Computed values

phosphosilicate glass with one P to eight Si (modelled as Si32P4O74), reaction P-O + NH3 → P-NH2 + H-O of one molecule with one P-O bond, at one 1.58 Å bond picked for a low product, with the attacked P bonded to 4 O, and the leaving O to 1 P and 1 Si at an angle of 147° to the bond, in the product | r2SCAN+rVV10 (remark: the glass is a bond-switching model) | leaving-group distance d(P–O_lg) at the attacked P 3.78 Å | r(P_attacked–N_molecule) 1.66 Å | d(N_molecule–H_transferred) 1.80 Å | distance of the transferred hydrogen atom from the leaving oxygen atom 0.99 Å
BPSG (Si28B6P4O75 model, Si:B:P = 14:3:2), reaction P-O + H2 → P-H + H-O of one molecule with one P-O bond, in the pre-reaction complex at a representative 1.56 Å P–O bond, attacked P coordinated by 4 O, leaving O by 1 P and 1 Si at 147° to the bond | r2SCAN+rVV10 (remark: the glass is a bond-switching model) | leaving-group distance d(P–O_lg) at the attacked P 1.56 Å | d(P–H) between the attacked atom and the attacking atom from the molecule 3.88 Å | d(H_attacking–H_transferred) 0.75 Å | distance of the transferred hydrogen atom from the leaving oxygen atom 4.93 Å